DFT results

r²SCAN gives theta-TaN [P-6m2] a ρ of 15.03 g/cm^3, an energy relative to competing phases of 22 meV atom⁻¹ and an energy of cohesion of 7.71 eV/atom. In experiments on TaN (hexagonal, P-62m), the density is 14.1 g/cm³ (directly measured, not X-ray density) and the cohesive energy is 7.8 eV per atom (atomization enthalpy at 298 K, thermochemical cycle).

r²SCAN+U gives MgMnGe$_2$O$_6$ [R3] a ρ of 5.48 g/cm^3.

r²SCAN+U predicts that Co$_4$B$_6$O$_{13}$ [I-43m] has a ρ of 4.02 g/cm^3 and an energy relative to competing phases of -37 meV atom⁻¹.

r²SCAN predicts that Fe2Ni [I4/mmm] has a ρ of 8.15 g/cm^3, an energy relative to competing phases of 62 meV atom⁻¹, an energy of cohesion of 4.68 eV/atom and a Fermi-level density of states of 1.08 per eV per atom.